Relaxed structures from a DFT study of randomly placed Si atoms on Ca sites in CaSi2 (R-3m); 6.1 per 100 lattice sites, or 18% of the Ca sites

They can include metastable forms, forms that only their symmetry keeps from distorting, and reference structures, such as a clean host or a free molecule. Many lattices were held, and may come from another functional. Learned potentials proposed many of the starting structures, and made any amorphous part.

A periodic cell (54 Ca and 144 Si atoms), relaxed in PBEsol with the lattice free:
198
Lattice="7.7336 -8.8494 9.772 9.5504 -7.8021 -9.7385 11.4359 13.2307 0.0832" pbc="T T T"
Si 17.135 0.998 -9.367
Ca 9.518 -7.722 -7.433
Ca 11.457 -4.471 -7.431
Ca 13.371 -1.177 -7.409
Ca 17.172 -1.25 -7.405
Ca 15.2 2.105 -7.423
Ca 19.049 2.13 -7.381
Si 8.14 -4.667 -7.099
Si 14.433 -4.923 -7.018
Si 15.271 -6.696 -5.361
Si 7.675 -6.555 -5.354
Si 17.273 -3.456 -5.351
Si 13.356 -9.966 -5.316
Si 11.458 -6.685 -5.32
Si 9.529 -3.445 -5.295
Si 13.398 -3.434 -5.305
Si 11.453 -0.062 -5.296
Si 15.274 -0.088 -5.304
Si 19.082 -0.079 -5.289
Si 22.93 -0.027 -5.277
Si 13.338 3.246 -5.266
Si 17.145 3.241 -5.31
Si 20.974 3.267 -5.275
Si 15.257 6.591 -5.285
Si 9.525 -7.761 -4.371
Si 11.469 -4.492 -4.353
Si 15.348 -4.515 -4.363
Si 13.352 -1.197 -4.354
Si 17.181 -1.229 -4.354
Si 17.186 5.48 -4.371
Si 17.185 -7.914 -4.338
Si 13.372 -7.769 -4.346
Si 9.567 -1.204 -4.331
Si 21.022 -1.145 -4.332
Si 11.449 2.124 -4.278
Si 15.239 2.12 -4.326
Si 19.066 2.144 -4.329
Si 22.871 2.171 -4.265
Si 13.372 5.459 -4.29
Si 15.353 8.812 -4.31
Si 19.132 -4.518 -4.234
Si 7.632 -4.414 -4.244
Si 16.671 -9.796 -2.582
Ca 13.322 -9.936 -2.251
Ca 11.465 -6.667 -2.269
Ca 24.927 -3.415 -2.302
Ca 17.124 3.179 -2.27
Ca 11.485 6.638 -2.253
Ca 15.278 -13.241 -2.211
Ca 15.388 -6.79 -2.245
Ca 7.612 -6.645 -2.246
Ca 13.409 -3.477 -2.213
Ca 17.188 -3.37 -2.158
Ca 21.071 -3.394 -2.232
Ca 15.206 -0.141 -2.218
Ca 19.095 -0.08 -2.23
Ca 22.902 -0.067 -2.213
Ca 9.556 3.271 -2.204
Ca 15.293 6.598 -2.198
Ca 13.421 9.939 -2.184
Ca 5.755 -3.362 -2.104
Ca 9.64 -3.361 -2.095
Ca 11.392 -0.064 -2.141
Ca 7.664 -0.016 -2.137
Ca 3.806 0.173 -2.1
Ca 13.433 3.226 -2.114
Ca 20.861 3.316 -2.128
Si 18.974 -8.85 -0.688
Si 17.269 -12.056 -0.495
Si 20.974 -5.672 -0.47
Si 11.437 11.171 -0.481
Si 15.447 -9.134 -0.384
Si 24.86 -5.621 -0.355
Si 26.85 -2.297 -0.382
Si 17.105 0.931 -0.36
Si 22.925 -8.967 -0.332
Si 11.411 -8.822 -0.255
Si 13.43 -5.775 -0.256
Si 19.156 -2.278 -0.27
Si 23.079 -2.279 -0.293
Si 3.815 -2.101 -0.264
Si 1.798 1.368 -0.297
Si 11.494 4.451 -0.312
Si 13.373 7.761 -0.262
Si 13.311 -12.152 -0.205
Si 9.545 -5.707 -0.163
Si 17.126 -5.54 -0.188
Si 7.737 -2.182 -0.192
Si 20.986 1.073 -0.182
Si 9.547 7.645 -0.233
Si 7.561 4.117 -0.096
Si 15.536 4.467 -0.088
Si 18.624 4.497 -0.114
Si 11.794 -2.219 -0.034
Si 14.84 -2.074 0.02
Si 13.312 0.691 0.02
Si 6.086 1.363 0.009
Si 17.153 7.392 -0.023
Si 9.238 1.283 0.064
Si 11.463 2.157 0.084
Si 20.952 -7.877 0.332
Si 7.603 -4.462 0.311
Si 1.868 -0.944 0.338
Si 15.207 2.118 0.281
Si 18.968 2.163 0.338
Si 19.14 -10.977 0.413
Si 17.21 -7.813 0.442
Si 11.532 -4.564 0.391
Si 19.156 -4.514 0.436
Si 22.906 -4.532 0.397
Si 17.099 -1.296 0.353
Si 21.125 -1.191 0.443
Si 9.736 -1.051 0.379
Si 5.785 -0.986 0.387
Si 3.886 2.257 0.384
Si 5.659 5.444 0.42
Si 13.448 5.517 0.41
Si 11.442 8.928 0.393
Si 15.337 8.857 0.396
Si 17.09 -14.213 0.523
Si 13.508 -8.052 0.52
Si 9.335 -7.984 0.52
Si 26.783 -4.502 0.456
Si 15.168 -4.373 0.466
Si 9.512 5.362 0.471
Si 11.405 -10.976 0.611
Si 25.011 -1.146 0.609
Si 15.256 -11.257 0.752
Si 16.999 4.511 1.836
Si 7.098 2.792 1.874
Ca 9.632 -3.371 2.229
Si 12.725 -2.119 2.164
Ca 13.308 3.248 2.215
Ca 11.471 -6.835 2.277
Ca 5.76 -3.271 2.31
Ca 15.292 -0.065 2.265
Ca 19.155 -0.131 2.274
Ca 3.79 0.036 2.335
Si 12.256 0.29 2.326
Si 10.224 1.813 2.275
Ca 11.45 6.652 2.328
Ca 17.245 -10.004 2.401
Ca 15.334 -6.669 2.372
Ca 19.156 -6.717 2.395
Ca 7.535 -6.56 2.376
Ca 17.28 -3.418 2.38
Ca 21.084 -3.4 2.398
Ca 24.853 -3.407 2.366
Ca 7.767 -0.038 2.362
Ca 15.28 6.724 2.376
Ca 13.371 9.994 2.354
Ca 23.072 -0.035 2.452
Si 18.169 2.632 2.586
Si 13.953 -10.159 2.784
Si 14.269 -3.806 2.792
Si 20.14 4.026 2.777
Si 9.673 4.122 2.838
Si 10.695 -10.435 2.926
Si 9.637 -5.578 4.306
Si 15.4 4.433 4.27
Si 13.473 -5.548 4.43
Si 7.726 -2.287 4.389
Si 11.56 -2.293 4.374
Si 13.407 1.063 4.365
Si 17.36 1.117 4.365
Si 13.575 -12.062 4.48
Si 11.647 -8.96 4.544
Si 15.353 -8.963 4.528
Si 17.287 -5.597 4.488
Si 5.765 -5.433 4.52
Si 15.39 -2.34 4.459
Si 19.199 -2.281 4.468
Si 21.177 1.135 4.549
Si 11.456 4.451 4.467
Si 9.592 1.089 4.605
Si 19.25 4.549 4.971
Si 13.454 3.31 5.247
Si 11.506 -6.665 5.319
Si 11.519 -0.086 5.279
Si 15.37 -0.035 5.26
Si 17.239 3.327 5.337
Si 15.365 -6.701 5.413
Si 9.595 -3.433 5.36
Si 5.748 -3.187 5.409
Si 19.215 -0.04 5.374
Si 15.272 6.599 5.416
Si 7.757 -6.405 5.529
Si 13.435 -3.358 5.457
Si 17.298 -3.388 5.463
Si 13.479 -9.963 5.644
Si 9.696 -9.926 5.641
Si 9.124 -5.152 7.213
Ca 11.435 -2.214 7.439
Ca 13.361 1.043 7.411
Ca 13.372 -5.548 7.509
Ca 17.273 1.106 7.459
Ca 15.342 -2.331 7.58
Si 11.406 -4.421 9.337

A periodic cell (54 Ca and 144 Si atoms), relaxed in PBEsol with the lattice free:
198
Lattice="7.6738 -8.8046 9.7918 -13.3621 -9.8781 -0.0241 7.6523 -11.0247 -9.7929" pbc="T T T"
Si 5.763 -12.117 -9.38
Ca -1.785 -20.957 -7.482
Ca -3.767 -17.64 -7.528
Ca -1.932 -14.304 -7.497
Ca 7.657 -10.951 -7.471
Ca 0.033 -17.597 -7.43
Ca 5.739 -14.322 -7.395
Ca 3.811 -11.114 -7.422
Si 1.453 -14.537 -7.025
Si -3.803 -13.204 -5.454
Si -1.838 -23.129 -5.374
Si -3.758 -19.822 -5.36
Si -1.9 -16.499 -5.429
Si -0.037 -13.298 -5.352
Si 1.953 -9.928 -5.357
Si 3.875 -6.629 -5.358
Si 0.056 -19.802 -5.317
Si 3.876 -19.806 -5.308
Si -5.7 -16.518 -5.347
Si 5.738 -16.547 -5.333
Si 1.853 -16.429 -5.315
Si 3.869 -13.229 -5.282
Si 7.657 -13.239 -5.288
Si 5.757 -9.924 -5.335
Si 0.019 -11.032 -4.463
Si 0.079 -24.181 -4.374
Si -1.853 -20.928 -4.389
Si 7.58 -17.687 -4.356
Si -7.605 -17.618 -4.368
Si -3.756 -17.608 -4.406
Si 3.803 -17.552 -4.387
Si -5.704 -14.277 -4.434
Si 9.599 -14.322 -4.355
Si -3.845 -11.061 -4.351
Si 7.67 -11.017 -4.364
Si 1.967 -7.727 -4.368
Si 1.967 -20.969 -4.349
Si -0.034 -17.565 -4.331
Si -1.999 -14.358 -4.333
Si 5.73 -14.394 -4.284
Si 1.936 -14.255 -4.327
Si 3.859 -11.014 -4.339
Si -4.096 -13.245 -2.76
Si 1.597 -22.978 -2.67
Si -2.058 -16.684 -2.704
Si -6.142 -9.71 -2.69
Si 7.403 -19.32 -2.557
Ca -1.922 -9.905 -2.366
Ca -0.074 -26.45 -2.258
Ca -1.85 -23.127 -2.286
Ca 5.747 -23.14 -2.262
Ca -3.757 -19.828 -2.292
Ca 0.089 -19.777 -2.282
Ca 3.957 -19.727 -2.292
Ca -5.712 -16.532 -2.3
Si 5.303 -15.902 -2.277
Ca -7.649 -13.174 -2.334
Ca -0.041 -13.218 -2.302
Ca 1.921 -9.922 -2.283
Ca -0.021 -6.57 -2.331
Ca 3.868 -6.606 -2.269
Ca 1.907 -3.305 -2.34
Ca 2.055 -16.414 -2.204
Ca 9.503 -16.448 -2.232
Ca 3.808 -13.177 -2.226
Ca 7.707 -13.189 -2.242
Ca 5.766 -9.995 -2.207
Si 2.248 -25.222 -1.156
Si 9.54 -19.058 -1.131
Si -3.589 -15.248 -0.951
Si -5.504 -12.058 -0.854
Si 7.14 -15.564 -0.616
Si -7.487 -8.914 -0.552
Si 0.21 -22.116 -0.53
Si 3.773 -22.038 -0.51
Si 5.974 -18.676 -0.539
Si -1.862 -18.523 -0.539
Si -1.974 -12.109 -0.499
Si -3.919 -8.909 -0.527
Si 7.654 -21.942 -0.389
Si 11.497 -21.905 -0.449
Si 13.341 -18.727 -0.377
Si -0.107 -15.392 -0.429
Si -9.52 -12.044 -0.378
Si -0.031 -8.781 -0.361
Si 1.917 -5.49 -0.371
Si 0.042 -2.17 -0.366
Si -3.728 -22.031 -0.29
Si -5.662 -18.764 -0.316
Si 2.071 -18.633 -0.326
Si -7.513 -15.328 -0.335
Si 1.903 -12.11 -0.298
Si 3.835 -8.821 -0.337
Si -5.726 -5.431 -0.349
Si -1.987 -5.443 -0.32
Si 5.925 -25.257 -0.197
Si 11.435 -15.433 -0.171
Si 4.215 -15.229 -0.106
Si 5.772 -12.485 -0.104
Si 0.246 -24.367 0.148
Si 1.903 -27.301 0.176
Si -1.741 -20.851 0.172
Si 11.27 -17.776 0.181
Si 7.941 -17.651 0.173
Si -3.785 -17.417 0.218
Si 1.975 -14.39 0.246
Si -5.463 -14.214 0.225
Si 3.834 -24.254 0.27
Si 5.699 -20.88 0.314
Si 4.087 -17.538 0.338
Si 9.321 -14.423 0.288
Si -7.447 -11.108 0.255
Si 3.915 -11.072 0.344
Si -11.425 -10.819 0.289
Si -9.419 -7.741 0.283
Si -2.011 -7.713 0.339
Si 1.963 -20.871 0.375
Si 9.575 -20.857 0.381
Si 0.08 -17.578 0.356
Si -9.506 -14.27 0.362
Si -3.843 -11.088 0.448
Si -0.053 -11.014 0.373
Si -5.717 -7.684 0.358
Si 1.914 -7.696 0.407
Si 5.771 -7.706 0.375
Si -0.008 -4.385 0.399
Si -2.032 -14.235 0.454
Si 7.647 -11.162 0.47
Si -3.901 -4.242 0.53
Si 7.846 -24.066 0.619
Si 6.259 -14.545 1.367
Ca -1.868 -23.159 2.192
Ca -3.773 -19.788 2.201
Ca -0.029 -26.457 2.267
Ca 1.944 -23.12 2.28
Ca 0.045 -19.771 2.319
Ca 3.877 -19.753 2.306
Ca 7.656 -19.721 2.268
Ca -1.858 -16.48 2.293
Ca 2.02 -16.523 2.312
Ca -5.683 -16.427 2.273
Ca -7.497 -13.242 2.294
Ca 0.016 -13.233 2.301
Ca 3.819 -13.246 2.317
Ca 1.944 -9.952 2.27
Ca -1.932 -9.93 2.34
Ca 5.792 -9.946 2.304
Ca -0.034 -6.614 2.33
Ca 3.843 -6.57 2.344
Ca -3.844 -6.535 2.325
Ca 1.924 -3.275 2.343
Ca 9.632 -16.539 2.365
Ca -5.677 -9.879 2.358
Si 8.374 -13.747 2.574
Si 6.508 -16.737 2.735
Si -3.736 -13.205 2.786
Si -3.815 -15.267 4.334
Si 9.559 -12.167 4.324
Si 3.862 -8.795 4.298
Si 0.026 -21.974 4.432
Si -5.706 -18.669 4.395
Si -1.926 -18.666 4.381
Si 1.974 -18.732 4.406
Si 5.768 -18.704 4.378
Si 0.013 -15.408 4.446
Si 7.807 -15.391 4.38
Si -5.632 -12.135 4.385
Si 1.921 -12.075 4.449
Si 5.695 -12.101 4.387
Si 0.052 -8.824 4.382
Si -7.611 -15.399 4.514
Si 3.753 -15.392 4.463
Si -1.977 -12.126 4.466
Si 1.87 -5.522 4.507
Si 5.75 -16.456 5.246
Si -1.893 -23.105 5.346
Si -3.816 -19.821 5.317
Si 7.612 -13.164 5.335
Si 0.019 -19.72 5.374
Si -5.638 -16.475 5.376
Si -1.98 -16.455 5.358
Si -0.006 -13.188 5.392
Si 3.808 -13.186 5.432
Si -1.831 -9.869 5.436
Si 5.706 -9.887 5.38
Si 1.974 -9.827 5.366
Si 3.789 -6.656 5.43
Si 1.876 -16.571 5.453
Si -3.873 -13.223 5.587
Si 3.707 -8.75 6.954
Si -3.898 -15.81 7.09
Ca -1.921 -18.662 7.432
Ca -5.744 -18.662 7.465
Ca -0.035 -15.397 7.493
Ca 3.829 -15.391 7.502
Ca 1.907 -11.967 7.498
Ca 5.727 -12.046 7.489
Si -3.79 -17.346 9.24

A periodic cell (54 Ca and 144 Si atoms), relaxed in PBEsol with the lattice free:
198
Lattice="-7.6332 -8.8256 9.8026 13.3363 1.1396 9.8176 -7.598 11.0307 9.8281" pbc="T T T"
Ca 0.04 -0.068 2.232
Si -1.888 1.131 4.291
Si -0.024 -2.22 4.392
Si 1.894 1.097 4.455
Si -3.718 -0.049 5.326
Si -1.907 3.311 5.332
Si -1.928 -3.35 5.372
Si -0.074 -0.008 5.36
Si 3.83 -0.002 5.392
Si -1.951 0.652 7.007
Ca -3.847 -2.211 7.439
Ca 5.799 1.043 7.424
Ca -5.784 -5.547 7.492
Ca -0.067 -2.155 7.458
Ca 9.541 1.04 7.457
Ca -5.599 1.129 7.501
Ca -3.672 4.396 7.502
Ca 0.033 4.419 7.523
Ca -5.708 7.649 7.535
Ca 1.863 1.081 7.556
Si -1.97 -0.785 9.191
Si 5.762 -1.176 9.297
Si -3.836 -4.374 9.439
Si -5.728 -1.072 9.446
Si 7.641 2.197 9.434
Si -0.103 2.255 9.436
Si -1.832 5.73 9.417
Si 0.037 -4.29 9.5
Si 3.844 2.049 9.549
Si 2.018 5.569 9.537
Si 1.905 -1.278 9.568
Si -7.332 2.331 9.585
Si -5.547 5.405 9.595
Si -4.199 2.502 9.722
Si -3.762 6.957 9.937
Si 0.115 6.896 10.024
Si -5.573 9.827 10.05
Si -7.583 -6.647 10.13
Si -3.751 -6.639 10.113
Si -1.934 -3.091 10.054
Si -7.657 0.076 10.137
Si 1.925 3.294 10.149
Si -2.029 3.463 10.1
Si -5.781 -3.291 10.21
Si 0.01 0.017 10.159
Si 7.593 -0.025 10.191
Si -3.862 0.161 10.189
Si 5.73 3.332 10.186
Si -7.563 6.401 10.335
Si 3.854 -0.239 10.374
Si 2.011 -3.471 10.629
Si -5.03 4.011 11.445
Ca 0.03 4.471 12.049
Ca -5.693 -5.523 12.118
Ca -1.852 -5.425 12.052
Ca 0.006 -2.169 12.144
Ca 7.543 -2.244 12.113
Ca -3.871 -2.138 12.126
Ca 1.936 1.133 12.134
Ca 9.53 1.098 12.094
Ca -5.817 1.231 12.113
Ca -1.881 1.17 12.104
Ca 3.808 4.459 12.137
Ca 7.641 4.452 12.137
Ca -5.648 7.632 12.125
Ca -1.856 7.724 12.089
Ca 2.04 7.834 12.139
Ca -7.732 -2.13 12.171
Ca 5.715 1.143 12.162
Si 3.815 -1.67 12.519
Si -2.907 4.017 12.493
Si -7.264 4.552 12.462
Si 1.878 -5.118 12.609
Si -1.91 -7.705 14.136
Si -7.597 -4.408 14.233
Si -3.808 -4.393 14.198
Si 0.061 -4.383 14.236
Si 3.684 -4.328 14.211
Si -1.915 -1.079 14.196
Si 5.613 -1.054 14.249
Si 9.5 -1.133 14.192
Si 1.974 -1.03 14.248
Si 0.025 2.216 14.193
Si 7.679 2.244 14.249
Si -7.681 2.254 14.181
Si -3.755 2.255 14.168
Si 3.838 2.265 14.25
Si -9.538 5.452 14.249
Si -5.777 5.498 14.244
Si -1.89 5.491 14.195
Si 1.886 5.549 14.226
Si 5.675 5.562 14.243
Si 9.544 5.671 14.221
Si 0.053 8.927 14.172
Si -5.735 -1.059 14.291
Si -3.775 8.815 14.265
Si 3.86 8.752 14.295
Si -9.525 -0.963 14.415
Si -1.893 -5.508 15.13
Si 0.116 11.139 15.086
Si -5.683 -5.512 15.225
Si -7.63 -2.211 15.242
Si -3.795 -2.208 15.204
Si 0.023 -2.155 15.167
Si 7.552 -2.211 15.155
Si -1.878 1.122 15.179
Si -5.73 1.191 15.168
Si 1.939 1.166 15.227
Si 5.742 1.167 15.228
Si -11.433 4.306 15.219
Si -3.844 4.448 15.154
Si 0.002 4.398 15.166
Si 3.79 4.457 15.227
Si 7.652 4.49 15.159
Si -5.721 7.716 15.209
Si -1.799 7.728 15.166
Si 1.841 7.726 15.242
Si 1.911 -5.52 15.297
Si 3.765 -2.193 15.296
Si -7.641 4.354 15.261
Si 5.789 7.712 15.259
Si -11.328 -2.166 15.371
Si -9.534 1.255 15.375
Si -7.23 2.197 16.894
Si -0.045 8.263 16.928
Si -9.286 -1.593 17.015
Si -10.995 2.442 16.958
Ca -0.008 -4.427 17.292
Ca -5.631 -1.116 17.296
Ca -1.927 -1.083 17.287
Ca 5.699 -1.048 17.315
Ca -3.822 2.226 17.27
Ca 0.007 2.241 17.328
Ca -1.919 5.446 17.288
Ca -5.789 5.492 17.303
Ca 1.858 5.537 17.304
Ca 5.77 5.525 17.348
Ca -9.533 5.561 17.32
Ca -3.767 8.751 17.328
Ca 3.838 8.789 17.349
Ca -3.738 -4.447 17.367
Ca 3.742 -4.392 17.365
Ca 1.808 -1.017 17.388
Ca 3.895 2.298 17.379
Si -7.933 0.09 18.385
Si -11.279 0.291 18.593
Si -9.575 3.196 18.884
Si -13.241 3.247 19.146
Si -5.917 3.177 19.056
Si -0.111 6.802 19.1
Si 1.797 9.843 19.084
Si 3.819 -6.655 19.237
Si 5.61 -3.243 19.287
Si 3.766 0.041 19.268
Si -3.858 0.073 19.285
Si 1.922 3.344 19.313
Si 3.822 6.574 19.282
Si -1.71 -3.21 19.42
Si 1.757 -3.213 19.36
Si -1.997 3.184 19.386
Si -3.862 6.454 19.357
Si 5.746 9.822 19.367
Si -0.304 0.164 19.453
Si -6.032 0.916 19.717
Si -7.752 4.434 19.767
Si -9.455 1.073 19.852
Si -0.073 4.507 19.854
Si 1.911 -5.486 19.992
Si 1.803 1.074 20.025
Si 1.869 7.689 19.986
Si 3.767 10.95 19.963
Si -3.66 -2.122 20.09
Si 3.662 -2.11 20.149
Si -4.036 4.19 20.138
Si 3.949 4.391 20.095
Si -2.044 7.745 20.123
Si 0.047 -1.903 20.493
Si -2.313 1.122 20.682
Ca -7.434 2.38 21.84
Ca 3.833 -4.349 21.898
Ca -11.386 2.176 21.897
Ca -0.028 2.24 21.871
Ca -2.069 5.504 21.907
Ca 1.929 5.471 21.934
Ca 3.824 8.757 21.948
Ca 3.728 2.176 21.967
Si -3.808 2.804 22.24
Si -2.319 -1.301 22.368
Si 1.534 -1.296 22.381
Si 0.053 -0.108 24.009
Si -2.006 3.297 23.971
Si 1.856 3.278 24.002
Si -5.536 3.407 23.972
Si -0.021 6.57 24.061
Si -0.051 2.144 24.898
Si -3.775 2.126 25.039
Si -2 5.511 24.96
Ca -1.834 3.247 27.11
